{"compound": "Y12Pd6Bi", "space_group": "Im-3", "method": "r²SCAN", "mean Y Bader volume [Å³]": 21.4, "mean Pd Bader volume [Å³]": 32.1, "mean Bi Bader volume [Å³]": 49.0}
{"compound": "pyrochlore ruthenate Ru2Eu2O7", "method": "r²SCAN", "europium site moment [μB]": 6.07}